Computed values

Calculations on Pt on Si's site next to interstitial F in diamond cubic Si (Fd-3m) (net spin 0 μB at charge +1 and 1 μB at charge 0, in a metastable form at charge +1) with HSE06 yield a transition level above valence band (+1/0) of 0.59 eV and a transition level below conduction band (+1/0) of 0.55 eV.
Calculations on Se on O's site in monoclinic ZrO2 (P21/c) (charge +2, on the O site with 3 Zr at 2.05 to 2.16 Å, atom: Se with 2 O at 1.92 to 2.28 Å and 6 Zr at 2.52 to 3.52 Å, part of the defect) with HSE06 ΔSCF on r2SCAN geometries (remark: such values missed their lab check, which had only other elements) yield a core-level Se 3d binding-energy shift (relative to Se on O's site at charge 0) of 2.65 eV.
With r2SCAN+rVV10, we obtain for antipolar Pbca Hf0.5Zr0.5O2 co-doped with 6.25% Y on the cation sublattice and 3.12% H on the anion sublattice (fully relaxed, single Hf15Zr15Y2O62H2 SQS) (remark: not checked against measurements) a shortest edge of the pseudocubic cell of 5.025 Å, a middle edge of the pseudocubic cell of 5.085 Å and a longest edge of the pseudocubic cell of 5.249 Å.
Calculations on the aqueous conversion of [Bi(C3H4N2)2(H2O)6]³⁺ (dodecahedral, singlet, ligand bound by 2 ring N, protonated at ring N ×2) to [Bi(C3H4N2)2(H2O)5]³⁺ (pentagonal bipyramidal, singlet, ligand bound by 2 ring N, protonated at ring N ×2) (balanced by liquid water; ligand, in any protonation state: imidazole) with r2SCAN-D4/SMD//B3LYP-D4 with no outer waters (remark: not checked against measurements) yield a standard Gibbs energy change at 25 °C of -1.6 kJ/mol.
With rev-vdW-DF2, we obtain for CH2CHCH2-precovered Rh(211) (2.8 CH2CHCH2 per nm²) with adsorbed CH3O (1.07 nm² surface supercell) a net Bader charge on the adsorbate of -0.46 e, a work function change on adsorption of -0.06 eV and a highest harmonic wavenumber of the adsorbate of 2954 cm-1.
With RPBE, we obtain for Re_4 cluster on the clean Ta-terminated θ-TaN(0001) surface (best structure from the search, no reaction with the substrate) (remark: the same calculation in r2SCAN+rVV10 missed its lab check) a binding energy per atom against isolated adatoms (positive if bound) of 0.07 eV, an energy to detach one atom as an isolated adatom of 0.36 eV, an energy per atom relative to the bulk metal of 0.72 eV, a binding energy per atom against free atoms (positive if bound) of 6.32 eV and an energy to split into adsorbed clusters of 2 and 2 atoms of 0.67 eV.
With HSE06 at r2SCAN's lattice, we obtain for B on Si's site next to B on Si's site in 3C-SiC (F-43m) (3C polytype, charge -1, Cs symmetry, local vibrational mode: the 3rd highest of 4, mostly of atoms other than the defect's B and B, in a phonon gap) (remark: its lab check passed, but had no case like this) a harmonic wavenumber of 711 cm-1.
With HSE06, we obtain for a Cl atom occupying an O lattice site next to a Zn atom occupying an Al lattice site (Cl(O)–Zn(Al)) in corundum (aluminum oxide) (most stable configuration of each charge state) (remark: the supercell may bias an open shell's anisotropy; not checked against measurements) a change in formation energy at a hydrostatic volume change of -1.5% (charge +1, Fermi level at the valence band top) of 426 meV, a change in formation energy at a hydrostatic volume change of +1.5% (charge +1, Fermi level at the valence band top) of -419 meV, a change in formation energy at -2% biaxial strain in the (001) plane (charge +1, Fermi level at the valence band top) of 966 meV, a change in formation energy at +2% biaxial strain in the (001) plane (charge +1, Fermi level at the valence band top) of -737 meV, a change in formation energy at -1% strain under uniaxial stress along [100] in the most favourable orientation (charge +1, Fermi level at the valence band top) of 155 meV and a change in formation energy at +1% strain under uniaxial stress along [100] in the most favourable orientation (charge +1, Fermi level at the valence band top) of -143 meV.
Calculations on an Ir atom occupying a Ga lattice site (Ir(Ga)) in zinc-blende gallium(III) phosphide (F-43m) (N↑ − N↓ equivalent to 0 μB at q = 0 and 1 μB at q = -1, higher-lying local minimum at q = -1) with HISS (remark: the spin is unsure; such values missed their lab check) yield a vertical emission energy if radiative (electron capture at charge 0) of 0.97 eV, a vertical photoionization energy (electron release from charge -1) of 1.33 eV, a vertical emission energy if radiative (hole capture at charge -1) of 1.21 eV and a vertical photoionization energy (hole release from charge 0) of 1.57 eV.
Calculations on a short-circuited TiN(111)/Al0.67Sc0.33N(0001)/TiN(111) capacitor with a wurtzite film and Ti-terminated electrodes (8 cation planes thick, ordered alloy with zigzag chains of the rarer cation, rock-salt TiN strained to fit the film, abrupt single-domain model, polarized from bottom to top, with one added H atom in the layer of cation plane 6 from the bottom, one per 55 Å², neutral cell, planes counted from the interface that the polarization points away from) with r2SCAN+rVV10 (remark: not checked against measurements; the electrode is strained by up to 5.6%) yield an out-of-plane polar cation-anion offset in cation plane 7 of 0.59 Å and an out-of-plane polar cation-anion offset in cation plane 8 of 0.63 Å.
With r2SCAN+rVV10, we obtain for the band of the bend of CH bonded to two C and Pt (mixed with the rock of CH3 bonded to Pt; the 5th highest in wavenumber of 5 such; 3 modes per cell) at the reacting site after the step Pt(MeCp)Me3 → C9H15Pt* + H* (Pt(MeCp)Me3 dissociates at a C-H bond of the ring's methyl) on Ru(0001)-(2×2)-O (hcp hollow, 1/4 ML) (1.0 nm² supercell) (remark: such values missed their lab check in r2SCAN+rVV10; the product may have lower forms) a harmonic wavenumber (intensity-weighted mean) of 810 cm-1 and a harmonic wavenumber with D in place of H of 616 cm-1.
With r²SCAN, we obtain for an O atom (bonded to 3 Ga; to 2 Ga and 1 Zn without the defect; 2.49 Å from the defect) at an O vacancy holding one H (charge +1; as H on metal; the missing O was bonded to 3 Ga; nearest metals Ga at 1.7 Å, Ga at 2.7 Å, Ga at 2.8 Å, Ga at 3.1 Å and Ga at 3.4 Å) in amorphous Ga-Zn oxide (Ga:Zn = 5:1) (remark: such values missed their lab check; a learned potential made the glass) a quadrupole coupling C_Q of ¹⁷O of 4.63 MHz and a field-gradient asymmetry η of 0.74.
With detailed balance with unit sticking on rev-vdW-DF2, we obtain for adsorbed CHCF on Ir(100) (remark: this method missed its lab check on binding energies) a log10 of the desorption rate constant in s⁻¹ (200 °C) of -29.1, a log10 of the desorption rate constant in s⁻¹ (300 °C) of -21.0 and a log10 of the desorption rate constant in s⁻¹ (400 °C) of -15.3.
With r2SCAN on HSE06 geometries, we obtain for an Al atom occupying an Y lattice site next to an O self-interstitial (Al(Y)–O(i)) in cubic yttria (Ia-3) (charge +1, spin 1/2, on the Y site with 6 O at a mean 2.28 Å, about C1 symmetry, nucleus: O with 4 Y at 2.23 to 2.33 Å, 2.78 Å from the atom with the most spin) (remark: this charge is never the stable one; in a test radical the isotropic part was over 25% off the all-electron value) an isotropic ¹⁷O hyperfine coupling a of -7.61 MHz and an axial ¹⁷O hyperfine coupling b (A∥ = a + 2b) of -8.09 MHz.
With PBEsol ΔSCF on r2SCAN geometries, we obtain for a Pt atom occupying a Mg lattice site (Pt(Mg)) in periclase (magnesia) (charge -2, atom: Mg with 4 O at 1.98 to 2.17 Å and 1 Pt at 2.34 Å, 2.3 Å from the defect) (remark: such values missed their lab check, which had only other elements; the frozen core may make Mg's shifts 10 to 20% too large) a core-level Mg 2p binding-energy shift (relative to the perfect crystal) of -1.22 eV.
Calculations on the elementary step Si3H8* → SiH3SiHSiH3* + H* on the Si-terminated (10-12) surface of NbSi2 at a preadsorbed Si coverage of 13.7 nm⁻² (1.53 nm² surface supercell) with optB88-vdW//rev-vdW-DF2 (remark: the same calculation in rev-vdW-DF2 missed its lab check on clean surfaces' barriers; the layer has a lower arrangement that the search missed; it binds differently on the clean surface) yield an energy of the transition state less that on the clean surface, both relative to the gas of 0.85 eV.
Calculations on interstitial oxygen near the interface between amorphous SiO2 and amorphous InGaZnO4 in model 2 (in amorphous SiO2, 1.1 Å away from interface 2, relaxed coordination 1 × In + 1 × O in charge state +1 and 3 × In in charge state -2) with HSE06 (remark: one site in one model; the glass itself may hold the carrier; includes a wider rearrangement of the stack; the defect moves or rebonds away from this site; this method missed its lab check) yield a transition level above valence band of amorphous InGaZnO4 (0/-2) of 1.67 eV, a transition level below conduction band of amorphous InGaZnO4 (0/-2) of 0.96 eV, a transition level above valence band of amorphous SiO2 (0/-2) of 2.40 eV and a transition level below conduction band of amorphous SiO2 (0/-2) of 5.07 eV.
Calculations on a B self-interstitial (B(i)) in cubic boron nitride (N↑ − N↓ equivalent to 0 μB at q = +1 and 1 μB at q = 0, higher-lying local minimum at q = +1) with HISS (remark: the carrier changes its orbital on the way; one vibration describes it poorly; from an extrapolated curve; such barriers missed their lab check, and real ones can be far lower) yield a classical capture barrier from the configuration-coordinate curves (hole capture at charge 0) of 0.98 eV.
With TASK, we obtain for N on O's site near the interface of amorphous HfO2 on amorphous InGaZn4O7 (6.5 Å into the amorphous InGaZn4O7 from interface 2, at a site bonded to 1 Ga + 1 In + 2 Zn) (remark: one site in one model; a metastable level in HSE06; the glass itself may hold the carrier; includes a wider rearrangement of the stack; not converged with the cell's size; an unsure charge correction; the same calculation in HSE06 missed its lab check) a transition level above valence band of amorphous InGaZn4O7 (+4/+3) of 0.62 eV and a transition level above valence band of amorphous InGaZn4O7 (+3/+2) of 2.02 eV.
With LDA, we obtain for Y- and V-codoped o-HfO2 (Pca2₁), Y at 6.25% and V at 6.25% of the cation sublattice (fully relaxed at zero stress, one Hf28Y2V2O64 special quasirandom structure, uniform switching path that exchanges the polar and spacer layers) (remark: the same calculation in r2SCAN+rVV10 missed its lab check; another path to the same state is lower; real films switch at far lower fields) an intrinsic coercive field from the path's steepest slope (forward) of 15.3 MV/cm and an intrinsic coercive field from the path's steepest slope (backward) of 14.4 MV/cm.
Calculations on an isolated Pt adatom on the bare RuO2(110) surface with transition-state theory on RPBE with rev-vdW-DF2's prefactor (remark: the same calculation in r2SCAN+rVV10 missed its lab check on barriers; the slab's magnetism may be an artefact) yield a rate per path of hopping in the easiest direction (25 °C) of 2.1 s⁻¹, a rate per path of hopping in the easiest direction (100 °C) of 660 s⁻¹, a rate per path of hopping in the easiest direction (250 °C) of 450000 s⁻¹ and a rate per path of hopping in the easiest direction (400 °C) of 1.7e+07 s⁻¹.
Calculations on the band of the O-H stretch of OH bonded to Hf and Si (one mode per cell) at the reacting site after the step Hf-O-H* + Hf(NMe2)4 → Hf-O-Hf(NMe2)3* + HNMe2 (earlier: HfCl4 binds at O-H and loses Cl as HCl, then H2O replaces the grafted group's Cl with OH, releasing HCl (three times)) on SiO2(101) (α-cristobalite, 4.9 single silanols/nm²) (1.6 nm² supercell) with r2SCAN+rVV10 (remark: such values missed their lab check in r2SCAN+rVV10; the product may have lower forms) yield a harmonic wavenumber of 3603 cm-1, an anharmonic wavenumber (Morse estimate) of 3406 cm-1 and a harmonic wavenumber with D in place of H of 2623 cm-1.
With LAK ΔSCF on r2SCAN geometries, we obtain for an O atom (neighbours In at 2.04 Å (which has 5 O), In at 2.11 Å (5 O), In at 2.14 Å (5 O); 2.62 Å from the defect) at an O vacancy (charge +2; the missing O was bonded to 4 In; nearest metals In at 2.1 Å, In at 2.4 Å, In at 2.4 Å, In at 2.7 Å and In at 3.6 Å) in amorphous oxide with a metal composition of In:Ga:Zn = 10:1:1 (remark: not checked against measurements; a learned potential made the glass; without the cell's charged background, about 0.2 eV higher per unit of positive charge) a core-level O 1s binding-energy shift (relative to its element's mean in the defect-free film) of -0.20 eV.
Calculations on an O vacancy near the amorphous Al2O3/β-Ga2O3(-201) interface (5.0 Å into the amorphous Al2O3 from interface 1, at a site bonded to 3 Al, Fermi level at the VBM of β-Ga2O3, against O2 molecules) with r²SCAN (remark: one site in one model; a lower structure may be missing; not checked against measurements) yield a formation energy (charge +2) of -0.88 eV.